When Al0.25Ga0.75N on GaN(0001) with H incorporated interstitially at the interface (2.85×10¹⁴ per cm²) is calculated with HSE06, the E(interstitial in GaN bulk) − E(main interface site) is 0.00 eV, the E(interstitial at interface) − E(main interface site) is 0.00 eV and the E(interstitial in Al0.25Ga0.75N bulk) − E(main interface site) is -0.02 eV.